CeZn₆Al₃ (P6/mmm, hexagonal)
functional: r²SCAN
net magnetic moment: 0.0 μB per atom

KTiBr₃ (P6₃/mmc, hexagonal)
functional: r2SCAN linear response
Curie-Weiss temperature by linear response: -441 K

Li₃UN₃ (Pm3̄m, cubic)
functional: PBE
calculated least direct gap: 0.08 eV

Y₂In (P6₃/mmc, hexagonal)
functional: PBE
formation energy: -0.4 eV per atom

Rb₃BiBr₆ (R3, rhombohedral)
functional: r2SCAN+rVV10
density: 3.85 g/cm³
energy above competing phases: 46 meV/atom
cohesive energy: 2.92 eV/atom
lab value: Rb3BiBr6 (phase not stated): density 4.19 g/cm³ (single crystal)

Fe8N (I4/mmm)
functional: r²SCAN
largest atomic moment: 3.02 μB
magnetisation: 2.43 T
size of the spin polarisation at Fermi level: 39 %
lead of parallel spins over the best other order: 143 meV per magnetic atom
lab value: ordered moment 2.8 μB (α'', powder, for Fe, 298 K, average over Fe sites, approximate, neutron diffraction), saturation magnetisation 2.41 T (298 K)

V₂IrB₂ (Pnnm, orthorhombic)
functional: r²SCAN
volume: 10 Å³ per atom

LaPd₂Be₃ (P6/mmm, hexagonal)
functional: r²SCAN
volume: 15 Å³ per atom